First-principles data

compound & symmetry & functional & mean Bader basin volume V_Bader of La [Å3] & mean Bader basin volume V_Bader of Au [Å3] & mean Bader basin volume V_Bader of Al [Å3] \\
\hline
LaAuAl3 & I4mm, #107 & DFT (r2SCAN) & 22.9 & 35.6 & 15.2 \\